Computed values

When Pb substituting for Ga in GaAl3Sb4 in Pm (1 in 4) is calculated with DFT (r2SCAN), the length of lattice vector a is 7.213 Å, the b is 4.380 Å, the c is 7.590 Å, the average bond length at the dopant site (4 nearest neighbors) is 2.954 Å and the relative change in mean atomic volume is 2.257 %.

We ran DFT (r2SCAN) on monoclinic Pd8Sr3Y in Cm, no. 8 and found that its length of lattice vector a is 9.563 Å, its b is 5.521 Å and its c is 9.562 Å.

When a Zn dopant on a Fe site (Zn(Fe)) in hexagonal FePt5 in P-62m, no. 189 (1 out of 6) is calculated with DFT (r2SCAN), the length of lattice vector a is 4.791 Å, the c is 4.526 Å, the average bond length at the dopant site (12 nearest neighbors) is 2.779 Å and the relative change in mean atomic volume is 0.120 %.

We ran DFT (r2SCAN) on cubic AgAuSb in F-43m, no. 216 and found that its length of lattice vector a is 6.485 Å, its crystal density is 10.39 g cm⁻³, its mean NN distance is 2.808 Å and its smallest interatomic separation is 2.808 Å.

When a Sc dopant on a Ti site (Sc(Ti)) in tetragonal PdTiZr in I4mm, no. 107 (1 out of 9) is calculated with DFT (r2SCAN), the length of lattice vector a is 3.222 Å, the c is 10.52 Å, the average bond length at the dopant site (13 nearest neighbors) is 3.044 Å and the relative change in mean atomic volume is 1.008 %.

When an Ag dopant on a Mg site (Ag(Mg)) in chalcopyrite MgP2Si in I-42d, no. 122 (1 out of 10) is calculated with DFT (r2SCAN), the length of lattice vector a is 5.733 Å, the c is 10.10 Å, the average bond length at the dopant site (4 nearest neighbors) is 2.509 Å and the relative change in mean atomic volume is -0.487 %.

We ran DFT (r2SCAN) on La2PtGe3 in Pmm2 and found that its length of lattice vector a is 4.306 Å, its b is 4.423 Å and its c is 7.340 Å.

When a Ca dopant on a Sr site (Ca(Sr)) in orthorhombic BaPdSr2 in Cmcm, no. 63 (1 out of 12) is calculated with DFT (r2SCAN) (remark: doubtful: the cells may differ in a second way, such as a distortion that only some of them made, so their differences needn't come from the stated change), the length of lattice vector a is 4.265 Å, the b is 14.39 Å, the c is 11.04 Å, the average bond length at the dopant site (2 nearest neighbors) is 3.029 Å and the relative change in mean atomic volume is 0.804 %.

We ran DFT (r2SCAN) on Bi substituting for Ge in Sr3HfGe2O9 in P-3m1 (1 in 6) and found that its length of lattice vector a is 5.611 Å, its c is 6.858 Å, its average bond length at the dopant site (6 nearest neighbors) is 2.132 Å and its relative change in mean atomic volume is 4.782 %.

We ran r²SCAN+D3(BJ) on monoclinic Se8Sn3Zr in P2/m, no. 10 and found that its length of lattice vector a is 6.244 Å, its b is 7.646 Å, its c is 6.629 Å, its crystal density is 5.662 g cm⁻³, its mean NN distance is 2.704 Å and its β angle of the conventional unit cell is 90.36 degrees.

When GdAlF6 in Fm-3m is calculated with DFT-PBEsol, the length of lattice vector a is 8.037 Å, the crystal density is 3.816 g cm⁻³, the mean NN distance is 1.862 Å and the mean Gd–neighbor distance (6 nearest neighbors) is 2.206 Å.

We ran DFT (r2SCAN) on a Ge dopant on a Bi site (Ge(Bi)) in tetragonal BiCa4ITe2 in I4/mmm, no. 139 (1 out of 4) and found that its length of lattice vector a is 6.390 Å, its c is 13.00 Å, its average bond length at the dopant site (6 nearest neighbors) is 3.059 Å and its relative change in mean atomic volume is -1.179 %.

When monoclinic OsRuTe4 in P2/m, no. 10 is calculated with DFT (r2SCAN), the length of lattice vector a is 5.327 Å, the b is 4.056 Å, the c is 6.439 Å, the crystal density is 9.568 g cm⁻³, the mean NN distance is 2.640 Å and the β angle of the conventional unit cell is 90.03 degrees.

When Ru substituting for Ta (site 2 of 2) in Bi4Ta2O11 in P-1 (1 in 4) is calculated with hybrid DFT (HSE06), the length of lattice vector a is 6.572 Å, the b is 7.623 Å, the c is 9.966 Å, the average bond length at the dopant site (6 nearest neighbors) is 1.945 Å and the relative change in mean atomic volume is -1.519 %.

We ran DFT-PBEsol on Fe substituting for Ru in TiVRuSn in F-43m (1 in 8) and found that its length of lattice vector a is 6.273 Å, its average bond length at the dopant site (8 nearest neighbors) is 2.689 Å and its relative change in mean atomic volume is -0.711 %.

When a Mg dopant on a Zn site (Mg(Zn)) in monoclinic Cd3S3TeZn in Cm, no. 8 (1 out of 4) is calculated with DFT (r2SCAN), the length of lattice vector a is 15.61 Å, the b is 4.194 Å, the c is 7.248 Å, the average bond length at the dopant site (4 nearest neighbors) is 2.563 Å and the relative change in mean atomic volume is 0.873 %.

We ran DFT (r2SCAN) on orthorhombic Ni3SbSn2 in Cmcm, no. 63 and found that its length of lattice vector a is 11.82 Å, its b is 6.828 Å, its c is 5.050 Å, its crystal density is 8.722 g cm⁻³, its mean NN distance is 2.559 Å and its smallest interatomic separation is 2.525 Å.

When tetragonal HfInTi2 in P4/mmm, no. 123 is calculated with DFT (r2SCAN), the length of lattice vector a is 4.266 Å and the c is 4.210 Å.

We ran DFT (r2SCAN) on tetragonal Cr6FeMn in P4/mmm, no. 123 (remark: doubtful) and found that its length of lattice vector a is 4.171 Å and its c is 5.894 Å.

We ran DFT (r2SCAN) on tetragonal Ni3RuY4 in P4/mmm, no. 123 and found that its length of lattice vector a is 3.380 Å and its c is 13.46 Å.

We ran DFT (r2SCAN) on monoclinic In6Pd6Sr in C2/m, no. 12 and found that its length of lattice vector a is 11.29 Å, its b is 9.154 Å and its c is 5.649 Å.

We ran DFT (r2SCAN) on Cd2P2O7 in P-1 and found that its length of lattice vector a is 6.623 Å, its b is 6.653 Å and its c is 6.799 Å.

We ran DFT (r2SCAN) on trigonal AuBiCuIn in P3m1, no. 156 and found that its length of lattice vector a is 4.355 Å and its c is 5.322 Å.

When a Li dopant on a Zn site (Li(Zn)) (next to 4 Ta and 8 Zn) in tetragonal CuTaZn2 in P4mm, no. 99 (1 out of 16) is calculated with DFT (r2SCAN), the length of lattice vector a is 2.810 Å, the c is 7.190 Å, the average bond length at the dopant site (12 nearest neighbors) is 2.755 Å and the relative change in mean atomic volume is -0.025 %.

When monoclinic AsGa3PSb in Cm, no. 8 is calculated with DFT (r2SCAN), the length of lattice vector a is 21.08 Å, the b is 4.054 Å, the c is 6.683 Å and the β angle of the conventional unit cell is 90.01 degrees.

We ran DFT (r2SCAN) on a Se dopant on a S site (Se(S)) (4-fold site) in rhombohedral Rh3S8 in R-3, no. 148 (1 out of 24) and found that its length of lattice vector a is 8.121 Å, its c is 9.768 Å, its average bond length at the dopant site (4 nearest neighbors) is 2.407 Å and its relative change in mean atomic volume is 1.101 %.

We ran DFT (r2SCAN) on an In dopant on a Pb site (In(Pb)) in triclinic AuNaPbSe2 in P-1, no. 2 (1 out of 6) and found that its length of lattice vector a is 4.872 Å, its b is 7.311 Å, its c is 7.824 Å, its average bond length at the dopant site (6 nearest neighbors) is 3.091 Å and its relative change in mean atomic volume is -1.061 %.

We ran DFT (r2SCAN) on tetragonal CrZnZr2 in P4/mmm, no. 123 and found that its length of lattice vector a is 3.297 Å and its c is 6.521 Å.

We ran DFT (r2SCAN) on Ag4Cu3 in I4mm and found that its length of lattice vector a is 2.852 Å and its c is 25.47 Å.

When a Pt dopant on an Au site (Pt(Au)) in rhombohedral AuLaS2 in R-3m, no. 166 (1 out of 7) is calculated with DFT (r2SCAN), the length of lattice vector a is 4.454 Å, the c is 21.63 Å, the average bond length at the dopant site (2 nearest neighbors) is 2.206 Å and the relative change in mean atomic volume is -0.403 %.

We ran DFT-PBEsol on N substituting for O (site 2 of 9) in US2O9 in P-1 (5.56% N) and found that its length of lattice vector a is 6.598 Å, its b is 6.871 Å, its c is 8.102 Å, its average distance from the impurity site to its closest neighbour is 1.786 Å and its relative change in mean atomic volume is -0.234 %.

When Sb substituting for Se in CuGePSe in R3m (1 in 13) is calculated with DFT (r2SCAN), the length of lattice vector a is 3.852 Å, the c is 19.16 Å, the average bond length at the dopant site (4 nearest neighbors) is 2.498 Å and the relative change in mean atomic volume is 0.860 %.